crystal, symmetry, case, functional, remark, result
NiAlS2, I-42d, "(110)-oriented surface, slab thickness = 3.7 Å", HSE06, -, magnetic moment 0.2 μB/atom
Au2AgSn, P4/mmm, "Pd_Ag, 1-in-8 replacement", MACE-MPA-0 (machine-learned potential), -, energy of substitution -0.4 eV
Ta5Ru, -, "thin (010)-oriented layer, film thickness ~14 Å, {110}-oriented with respect to the parent cubic axes, Nb in place of the outermost Ta", PBEsol, -, density of states N(E) averaged over approximately E_F ± 0.2 eV 0.889 states/eV per atom
Zn4SSe2Te, Amm2, -, PBEsol, -, atomic volume 23 A^3/atom
Cu2ZnSiS3Se, Cm, -, PBEsol, without LO-TO splitting, top zone-centre optical mode 484 cm^-1
NbCuSn, Pnma, -, PBEsol, -, E_form -0.1 eV/atom
hexagonal cesium tetrafluoroaluminate, -, "Sn_Al, 1-in-6 replacement", r²SCAN, -, calculated maximum gap around the Fermi energy 4.066 eV; calculated occupied-unoccupied gap 0.785 eV
AgAlTe2, Pmn21, "(110) surface, 7.9 Å film", r2SCAN+SOC, doubtful: it includes the strain energy of another functional's geometry, surface formation energy 0.2 J m-2
Sc5ZrSb6, C2/m, "(010)-oriented surface, slab thickness = 18.4 Å", r²SCAN, -, calculated band gap 0.0 eV
Sr2PdCuAs4, Amm2, "(010)-oriented surface, slab thickness = 11.0 Å", PBEsol, doubtful, density of states N(E) averaged over approximately E_F ± 0.2 eV 0.499 states/eV per atom
zinc metasilicate (ZnSiO3), Ibam, "substitutional vanadium impurity at the Zn site, 1-in-8 replacement", HSE06, doubtful, calculated maximum gap around the Fermi energy 3.007 eV
La4BiAsPTe, P2/m, -, r²SCAN, -, atomic volume 32 A^3/atom